Calculated properties

Calculations on ordered Hg₀.₅Cd₀.₅Te (space group Pbcn, no. 60) with r²SCAN+rVV10 shifted to the HSE06 gap yield a refractive index along the a axis at 589 nm of 3.67, an index of refraction for b-polarized light (589 nm) of 3.09 and a refractive index n_c at 589 nm of 3.68.

With r²SCAN+U+rVV10 shifted to the HSE06 gap, we obtain for FeBrCl (space group Cmc2₁, no. 36) a refractive index along the a axis at 589 nm of 2.07, an index of refraction for b-polarized light (589 nm) of 2.03 and a refractive index n_c at 589 nm of 1.96.

Calculations on Na₂PmSmS₄ (space group P2/m, no. 10) with r²SCAN shifted to the HSE06 gap yield a refractive index n for 589 nm light polarised normal to (001) of 2.25, an index of refraction for b-polarized light (589 nm) of 2.41 and a refractive index along the a axis at 589 nm of 2.41.

With r²SCAN+rVV10 shifted to the HSE06 gap, we obtain for C₁₃H₁₉NO₇ (space group P2₁, no. 4) an index of refraction for b-polarized light (589 nm) of 1.56, a 589 nm refractive index for polarization 5° off the c-axis of 1.69 and a refractive index (589 nm, nearly ⊥ bc plane) of 1.81.

Calculations on Cu2UO2(PO4)2 (space group C2/m) with r²SCAN shifted to the HSE06 gap yield a principal refractive index at 589 nm (14° from a) of 1.76, an index of refraction for b-polarized light (589 nm) of 1.85 and a 589 nm refractive index for polarization 31° off the c-axis of 1.88.

With r²SCAN shifted to the HSE06 gap, we obtain for Na₃FeS₃ (space group P2₁/c, no. 14) an index of refraction for b-polarized light (589 nm) of 2.19, a principal refractive index at 589 nm (6° from a) of 2.26 and a refractive index (589 nm, nearly ⊥ ab plane) of 2.28.

Calculations on C4HBr2NO2 (space group P21/c) with r²SCAN+rVV10 shifted to the HSE06 gap yield a 589 nm refractive index for polarization 34° off the c-axis of 1.57, an index of refraction for b-polarized light (589 nm) of 2.13 and a principal refractive index at 589 nm (42° from a) of 2.15.

With r²SCAN+rVV10 shifted to the HSE06 gap, we obtain for C₁₇H₁₅BrO₃S (space group P1̄, no. 2) a principal refractive index at 589 nm (29° from a) of 1.72, a 589 nm refractive index for polarization 24° off the c-axis of 1.85 and a RI at 589 nm (vibration direction 39° from b) of 2.02.

Calculations on CuAlIBr3 (space group P1) with r²SCAN+rVV10 shifted to the HSE06 gap yield a 589 nm refractive index for polarization 33° off the c-axis of 1.93, a principal refractive index at 589 nm (18° from a) of 1.95 and a RI at 589 nm (vibration direction 55° from b) of 1.98.

Calculations on Na5InS4 (space group P21/m) with r²SCAN shifted to the HSE06 gap yield an index of refraction for b-polarized light (589 nm) of 2.05, a refractive index n_c at 589 nm of 2.06 and a refractive index along the a axis at 589 nm of 2.08.

With r²SCAN+U+rVV10 shifted to the HSE06 gap, we obtain for Na₄AgVCl₈ (space group Cmmm, no. 65) a refractive index along the a axis at 589 nm of 1.73, an index of refraction for b-polarized light (589 nm) of 1.71 and a refractive index n_c at 589 nm of 2.17.

With r²SCAN+rVV10 shifted to the HSE06 gap, we obtain for K₆PdAs₂ (space group R3̄m, no. 166) an ordinary index n_o at 589 nm (E ⊥ c) of 2.48 and a refractive index n_c at 589 nm of 2.68.

With r²SCAN shifted to the HSE06 gap, we obtain for Ac2CuP2O (space group C2/m) an index of refraction for b-polarized light (589 nm) of 3.21, a refractive index (589 nm, nearly ⊥ bc plane) of 2.97 and a 589 nm refractive index for polarization 3° off the c-axis of 3.37.

With r²SCAN shifted to the HSE06 gap, we obtain for MnInAlS₄ (space group I4̄, no. 82) an ordinary index n_o at 589 nm (E ⊥ c) of 2.35 and a refractive index n_c at 589 nm of 2.33.

Calculations on InAl₂CrSe₆ (space group C2/c, no. 15) with r²SCAN shifted to the HSE06 gap yield a 589 nm refractive index for polarization 25° off the c-axis of 3.20, an index of refraction for b-polarized light (589 nm) of 3.27 and a principal refractive index at 589 nm (14° from a) of 3.32.

With r²SCAN+rVV10 shifted to the HSE06 gap, we obtain for CsCaScBr₆ (space group P312, no. 149) an ordinary index n_o at 589 nm (E ⊥ c) of 1.75 and a refractive index n_c at 589 nm of 1.74.

With r²SCAN+U shifted to the HSE06 gap, we obtain for MgV₄O₄(PO₄)₄ (space group P1̄, no. 2) a 589 nm refractive index for polarization 53° off the c-axis of 2.12, a principal refractive index at 589 nm (11° from a) of 2.25 and a 589 nm refractive index for polarization 37° off the c-axis of 2.41.

Calculations on CsFe₂S₃ (space group Cmcm, no. 63) with r²SCAN+rVV10 shifted to the HSE06 gap yield a refractive index along the a axis at 589 nm of 2.85, an index of refraction for b-polarized light (589 nm) of 2.32 and a refractive index n_c at 589 nm of 2.96.

Calculations on CuInW2O8 (space group C2/c) with r²SCAN shifted to the HSE06 gap yield an index of refraction for b-polarized light (589 nm) of 2.57, a refractive index (589 nm, nearly ⊥ bc plane) of 3.00 and a 589 nm refractive index for polarization 9° off the c-axis of 3.29.

With r²SCAN+rVV10 shifted to the HSE06 gap, we obtain for Ag(HF₂)F₂ (space group Cmcm, no. 63) a refractive index along the a axis at 589 nm of 2.06, an index of refraction for b-polarized light (589 nm) of 1.92 and a refractive index n_c at 589 nm of 1.48.

Calculations on PbYCuS₃ (space group Pnma, no. 62) with r²SCAN shifted to the HSE06 gap with spin–orbit coupling yield a refractive index along the a axis at 589 nm of 3.27, an index of refraction for b-polarized light (589 nm) of 3.44 and a refractive index n_c at 589 nm of 3.33.

With r²SCAN+rVV10 shifted to the HSE06 gap, we obtain for Tl₄Y₃BiS₈ (space group R3̄m, no. 166) an ordinary index n_o at 589 nm (E ⊥ c) of 3.13 and a refractive index n_c at 589 nm of 3.20.

Calculations on BaMnH₂Cl₈ (space group C2/m, no. 12) with r²SCAN+U+rVV10 shifted to the HSE06 gap yield a RI at 589 nm (vibration direction 3° from b) of 2.11, a principal refractive index at 589 nm (22° from a) of 2.19 and a 589 nm refractive index for polarization 35° off the c-axis of 2.27.

Calculations on Sr₂GdRuO₆ (space group C2/m, no. 12) with r²SCAN shifted to the HSE06 gap yield a 589 nm refractive index for polarization 24° off the c-axis of 2.37, a RI at 589 nm (vibration direction 19° from b) of 2.38 and a principal refractive index at 589 nm (51° from a) of 2.39.

Calculations on cesium trifluoromethoxide (space group P2₁/c, no. 14) with r²SCAN shifted to the HSE06 gap yield a refractive index (589 nm, nearly ⊥ ab plane) of 1.43, an index of refraction for b-polarized light (589 nm) of 1.44 and a principal refractive index at 589 nm (9° from a) of 1.46.

Calculations on C₁₁H₁₀N₂O₂ (space group P2₁, no. 4) with r²SCAN+rVV10 shifted to the HSE06 gap yield an index of refraction for b-polarized light (589 nm) of 1.71, a 589 nm refractive index for polarization 24° off the c-axis of 1.74 and a principal refractive index at 589 nm (34° from a) of 2.01.

Calculations on yttrium francisite (YCu₃O₂(SeO₃)₂Cl) with r²SCAN shifted to the HSE06 gap yield a refractive index along the a axis at 589 nm of 2.02, an index of refraction for b-polarized light (589 nm) of 2.00 and a refractive index n_c at 589 nm of 1.94.

Calculations on Ca₃PbH₂ (space group Cmcm, no. 63) with r²SCAN shifted to the HSE06 gap yield a refractive index along the a axis at 589 nm of 3.24, an index of refraction for b-polarized light (589 nm) of 3.21 and a refractive index n_c at 589 nm of 3.27.

Calculations on C9H11AlN2 (space group C2/m) with r²SCAN+rVV10 shifted to the HSE06 gap yield an index of refraction for b-polarized light (589 nm) of 1.56, a refractive index n_c at 589 nm of 1.87 and a n(589 nm) for E ⊥ bc of 1.99.

With r²SCAN+rVV10 shifted to the HSE06 gap, we obtain for yttrium sesquibromide (space group C2/m, no. 12) a refractive index (589 nm, nearly ⊥ bc plane) of 2.07, a 589 nm refractive index for polarization 4° off the c-axis of 2.55 and an index of refraction for b-polarized light (589 nm) of 4.34.

With r²SCAN shifted to the HSE06 gap, we obtain for Sr₂LaIrO₆ (space group C2/m, no. 12) a 589 nm refractive index for polarization 19° off the c-axis of 2.40, an index of refraction for b-polarized light (589 nm) of 2.46 and a principal refractive index at 589 nm (53° from a) of 2.69.

Calculations on K₃Tl₃ZnF₈ (space group R3̄m, no. 166) with r²SCAN shifted to the HSE06 gap yield an ordinary index n_o at 589 nm (E ⊥ c) of 1.72 and a refractive index n_c at 589 nm of 1.68.